Calculated properties

1. Rh8Ge (space group I4/mmm, No. 139): HSE06 average DOS within approximately ±0.2 eV of the Fermi level 0.978 states/eV per atom